amorphous gallium zinc oxide with an atomic Ga:Zn ratio of 2:1, Ga atom (bonded to 4 O; to 5 O without the defect; 2.88 Å from the defect) at an O vacancy (charge 0; the missing O was bonded to 3 Ga; nearest metals Ga at 1.3 Å, Ga at 1.8 Å, Ga at 2.9 Å, Zn at 3.4 Å and Ga at 3.5 Å) by LAK on r2SCAN geometries (remark: such values missed their lab check; a learned potential made the glass; includes a lasting rearrangement of the glass) => C_Q(⁷¹Ga) 16.4 MHz